Simulation summary

Formula	Space group	Case	Theory	Calculated smallest direct gap [eV]
(010) Zn4S2SeTe surface	Cm	film thickness 8.1 Å	HSE06@PBE	2.956